[BEEF-vdW] Zn2SiO4-V (Imma), Ag substituting for Zn (site 2 of 3), 1 in 8 (remark: doubtful: it includes the strain energy of another functional's geometry): substitution energy = 3.58 eV
[LDA] Ru₅Rh₂Al₇ (P2/m), Ag dopant on a Ru site (site 2 of 3), 1 in 10 (remark: doubtful: it includes the strain energy of another functional's geometry): substitution energy = 0.39 eV
[r2SCAN+SOC] Hf₃Zr₃CN₃ (P1), Ti dopant on a Zr site (next to 2 C and 4 N), 1 in 9 (remark: doubtful: it includes the strain energy of another functional's geometry): substitution energy = 0.50 eV
[MACE-MPA-0 (machine-learned potential)] ringwoodite (magnesium orthosilicate), Sb dopant on a Mg site, 1 in 16: substitution energy = 6.10 eV
[HSE06] wurtzite-stannite Cu₂CdSiS₄, Co dopant on a Cd site, 1 in 4: substitution energy = -0.21 eV
[r2SCAN+rVV10] Ga8P3As3Sb2 (Amm2), Sn substituting for Ga (next to 4 As), 1 in 16 (remark: doubtful: it includes the strain energy of another functional's geometry): substitution energy = 1.48 eV
[OFR2] LaYPd₄Al₂ (P-6m2), Ga dopant on an Al site, 1 in 8 (remark: doubtful: it includes the strain energy of another functional's geometry): substitution energy = 0.16 eV
[WC] Sr3MnN3 (P63/m), S substituting for N, 1 in 12 (remark: doubtful: it includes the strain energy of another functional's geometry): substitution energy = -0.06 eV
[PBEsol] ordered LaIn₀.₂Al₀.₈ (P4/mmm), Tl dopant on an Al site (site 2 of 2), 1 in 16: substitution energy = -0.14 eV
[SevenNet-0 (machine-learned potential)] MgCd₂S₃ (P3m1), Bi dopant on a S site (site 1 of 6), 1 in 18: substitution energy = 2.82 eV
[PET-OMat-S+D3(BJ) (machine-learned potential)] Te₂Se (R3m), Bi dopant on a Se site, 1 in 16: substitution energy = 0.34 eV
[LDA] Ni2GaSi (P4/mmm), Co substituting for Ni, 1 in 16 (remark: doubtful: it includes the strain energy of another functional's geometry): substitution energy = -0.15 eV
[r2SCAN+rVV10] ordered TaMoSe₂.₅Te₁.₅ (P3m1), Bi dopant on a Te site (site 1 of 3), 1 in 9: substitution energy = 1.38 eV
[BLYP] CoAuIn3 (P3m1), Pb substituting for In (9-fold site), 1 in 18 (remark: doubtful: it includes the strain energy of another functional's geometry): substitution energy = 0.75 eV
[MACE-MPA-0 (machine-learned potential)] Cr2GaN (P63/mmc), Ni substituting for Cr, 1 in 16: substitution energy = 0.48 eV
[r²SCAN] ScHfZr₂ (Pnma), Ta dopant on a Zr site (site 2 of 2), 1 in 16: substitution energy = 0.59 eV
[r2SCAN+SOC] purple plague (AuAl2) (Fm-3m), Sc substituting for Au, 1 in 16 (remark: doubtful): substitution energy = 3.05 eV
[MACE-MPA-0 (machine-learned potential)] A15 Ta₃Au (Pm-3n), W dopant on a Ta site, 1 in 24: substitution energy = 0.22 eV
[WC] hexagonal zirconium monophosphide, Sb dopant on a P site (site 1 of 2), 1 in 16 (remark: doubtful: it includes the strain energy of another functional's geometry): substitution energy = 2.80 eV
[BEEF-vdW] MnAu₅Al (P4/mmm), Co dopant on a Mn site, 1 in 4 (remark: doubtful: it includes the strain energy of another functional's geometry): substitution energy = 1.21 eV
[WC] Sr₂Ni₄Ga₃Sn (C222), Al dopant on a Ga site (4-fold site), 1 in 9 (remark: doubtful: it includes the strain energy of another functional's geometry): substitution energy = -0.05 eV
[r2SCAN+SOC] Ca₃AuAl₃Ge₂ (P31m), Zn dopant on an Al site, 1 in 9 (remark: doubtful: it includes the strain energy of another functional's geometry): substitution energy = 0.06 eV
[PBEsol] LaPtSn₂ (P2₁/m), K dopant on a La site (15-fold site), 1 in 8 (remark: doubtful): substitution energy = 2.22 eV
[LDA] ordered SnS₁.₂Se₀.₈ (Cm), Al dopant on a Sn site (next to 6 S), 1 in 10: substitution energy = -1.04 eV